First-principles data

single Co adatom at an A step (with a square microfacet) of Cu(111)
functional: transition-state theory on PBEsol with r2SCAN+rVV10's prefactor
remark: the same calculation in r2SCAN+rVV10 missed its lab check on barriers; the prefactor is assumed, and may be tenfold off
exchange-mediated step-descent rate per path, 25 °C: 2.1e+07 s⁻¹
exchange-mediated step-descent rate per path, 100 °C: 2e+08 s⁻¹
exchange-mediated step-descent rate per path, 250 °C: 2.7e+09 s⁻¹
exchange-mediated step-descent rate per path, 400 °C: 1.1e+10 s⁻¹